Simulation summary

## orthorhombic GeNi₂SiTi₂ (Pmn2₁, orthorhombic)
SevenNet-l3i5 (machine-learned potential) results
shear modulus (Hill average): 60.64 GPa
Young's modulus (Hill average): 161.7 GPa

## cubic Ba₂O₆PbZr (Fm3̄m, cubic)
MACE-MPA-0+D3(BJ) (machine-learned potential) results
shear modulus (Hill average): 69.94 GPa
Young's modulus (Hill average): 179.0 GPa
elastic constant C11: 244.5 GPa
elastic constant C12: 80.87 GPa
elastic constant C44: 62.99 GPa

## tetragonal Pb₅S₄Se (I4/mmm, tetragonal)
LDA results
shear modulus (Hill average): 32.76 GPa
Young's modulus (Hill average): 83.91 GPa
elastic constant C11: 106.2 GPa
elastic constant C12: 70.70 GPa
elastic constant C13: 14.29 GPa
elastic constant C33: 162.9 GPa

## ZnCdSe2O6 (P21/c)
SevenNet-0 (machine-learned potential) results
shear modulus (Hill average): 24.97 GPa
Young's modulus (Hill average): 67.17 GPa
highest zone-centre vibration of the computed cell: 725.6 cm⁻¹
energy of mixing from CdSeO3 and ZnSeO3 in the Pnma structure: 0.169 meV/atom
Poisson's ratio (Hill average): 0.345
longitudinal speed of sound in a polycrystal: 4.408 km/s

## Sc3In2N5 (R-3m)
PET-MAD-S 1.6+D3(BJ) (machine-learned potential) results
shear modulus (Hill average): 137.1 GPa
Young's modulus (Hill average): 336.2 GPa
elastic constant C11: 406.3 GPa
elastic constant C12: 110.4 GPa
elastic constant C13: 99.60 GPa
elastic constant C33: 407.1 GPa

## AlGa3P4 (P-43m)
LDA results
shear modulus (Hill average): 51.36 GPa
Young's modulus (Hill average): 129.8 GPa
elastic constant C11: 139.2 GPa
elastic constant C12: 68.07 GPa
elastic constant C44: 65.70 GPa

## cubic Ge₇Si (P4̄3m, cubic)
PBEsol results
shear modulus (Hill average): 50.47 GPa
Young's modulus (Hill average): 122.8 GPa
energy of mixing from Si and Ge in the Fd-3m structure: 8.162 meV/atom
Poisson's ratio (Hill average): 0.216
Vickers hardness (empirical estimate): 7.622 GPa
longitudinal speed of sound in a polycrystal: 5.315 km/s

## cubic Bi₄Pt₄Sc₃Y (P4̄3m, cubic)
PBEsol results
shear modulus (Hill average): 46.70 GPa
Young's modulus (Hill average): 122.3 GPa
highest zone-centre vibration of the computed cell: 218.5 cm⁻¹
energy of mixing from YPtBi and ScPtBi in the F-43m structure: 7.390 meV/atom
Poisson's ratio (Hill average): 0.310
longitudinal speed of sound in a polycrystal: 3.904 km/s